Compound & Case & Theory & Remark & BE(Zr 3d5/2) relative to E$_{vac}$ of the surface prior to adsorption (single-line experimental calibration) [eV] \\
\hline
monoclinic ZrO$_{2}$($\bar{1}$11) hydroxylated to 4.5 bridged OH groups/nm² & Zr atom (in C9H24N3Zr; bonded to 3 N, and to 2 O of the surface) of the adsorbed product of the step O-H* + Zr(NEtMe)4 → O-Zr(NEtMe)3* + HNEtMe, coverage 0.75 per nm² & HSE06 ΔSCF on r2SCAN+rVV10 geometries & its lab check passed, but had no case like this; its calibration, in a metal, may not carry over; the product may have lower forms; less sure for a transition metal in a compound & 185.27 \\